Calculated properties

Compound  Symmetry  Case  Theory  Remark  Result
interstitial H in amorphous In-Si-O with an In/Si atomic ratio of 14/1  -  mean over samples, Fermi level at the conduction band minimum, against ½H2  DD-PBE0  a learned potential made the glass; not checked against measurements  site-minimum formation energy, charge +1 -1.23 eV; formation energy of the charge -1 defect at its most stable site, with only hydrides counted in the -1 state 0.84 eV
unpassivated (010) face of β-Ga2O3  -  ordered monolayer of the carboxylic acid C13H26O2 (R-COOH → RCOO* + H*, R = dodecyl, H* on a surface anion), 4.37 molecules per nm², 3 per cell  optB88-vdW on rev-vdW-DF2 geometries  not checked against measurements; the uncoated surface has a lower, rebuilt form  per-molecule reaction energy ΔEr (from the uncoated surface and gaseous reactant, ΔEr < 0 favorable) -3.82 eV
cubic MgZn7Se8  F-43m  substitutional P impurity at the Se site, an ordered alloy, on the 16e site with 3 Zn + 1 Mg neighbours at a mean 2.47 Å, in the growth that favours it most, with chemical potentials relative to the elements of -0.4 eV for P and -1.5 eV for Se  r2SCAN with HSE06 band edges + a polaron self-interaction correction  not checked against measurements  E_f(q = 0, EF = E_VBM) 1.19 eV
hydroxylated α-cristobalite SiO2(101) (4.9 OH/nm², single silanols)  -  etch step (*CH2)Si(CH3)3 + HF(g) + H2O(g) → *CH3 + H2O(g) + SiF(CH3)3(g) (HF breaking the last Si-C back bond, with H2O as the proton's relay), 1.63 nm² cell  RPBE//r2SCAN+rVV10  not checked against measurements  coadsorption energy E_coads of both reactant molecules (negative = bound) -0.84 eV; reaction energy from separated reactants to separated products -1.73 eV; reaction energy ΔEr (free reactants to adsorbed products, desorption excluded) -1.69 eV; E_des (both gaseous products together) -0.03 eV
polar orthorhombic (Pca21) ZrO2 with Na on 6.25% of the cation sites and compensating vacancies on 4.69% of the O sites  -  stress-free, one quasi-random Zr30Na2O61 cell  DFT-PBEsol  not checked against measurements  average ion-clamped dielectric constant ε∞ 5.27
polar orthorhombic (Pca21) ZrO2 with Zn on 3.12% of the cation sites and compensating vacancies on 1.56% of the O sites  -  (001) film at 0% biaxial strain, one quasi-random Zr31ZnO63 cell, uniform polarization reversal through the tetragonal structure  r2SCAN+rVV10  -  cell volume per cation at the saddle point 33.93 Å³; calculated band gap Eg (at the transition state) 4.23 eV
amorphous In-Zn-O with In:Zn = 2:1  -  O atom (bonded to 3 In; 1.81 Å from the defect) at interstitial H (charge +1; as a hydroxyl; nearest metals Zn at 2.4 Å, In at 2.6 Å, In at 2.8 Å, In at 2.9 Å and In at 3.0 Å)  DFT-r2SCAN  not checked against measurements; a learned potential made the glass; the structure isn't a minimum in HSE06; without the cell's charged background, about 0.2 eV higher per unit of positive charge; with the core hole its sign may differ  initial-state chemical shift of the O 1s binding energy from its mean in the defect-free film 0.66 eV; defect-induced initial-state shift in the O 1s binding energy of the same atom 0.48 eV
an isolated pair of neutral Fe and Xe atoms  -  lowest electronic state found, head-on collision, by centre-of-mass energy  scalar-relativistic CCSD(T)  not checked against measurements  distance of closest approach at 10 eV 1.717 Å; distance of closest approach at 30 eV 1.420 Å; distance of closest approach at 300 eV 0.873 Å; distance of closest approach at 1000 eV 0.624 Å